Simulation summary

α-aluminium oxide (space group R3̄c, rhombohedral), defect pair of Mg incorporated on the Al sublattice and an Al monovacancy (Mg_Al–V_Al), charge -1, spin 1/2, about C1 symmetry, nucleus: Al with 6 O at 1.82 to 1.99 Å, 1.92 Å from the atom with the most spin by DD-PBE0 on HSE06 geometries (remark: the ground state is unsure) => aluminum-27 nuclear quadrupole coupling eQV_zz/h 3.28 MHz, integrated spin magnetization in the atom's Voronoi volume -0.007 electrons